Computed values

| Crystal | Case | Theory | Remark | Change in vacuum level on surface modification, aligned to the potential in the slab interior [eV] |
|---|---|---|---|---|
| F-containing a-HfO$_2$ after O → 2 F exchange at 5.0 O/nm² (rearranged structure) | lateral cell area of 1.20 nm² | RPBE//r²SCAN+rVV10 | a rebuilt layer, which a real surface needn't reach; one patch of a glass that a learned potential made | 0.71 |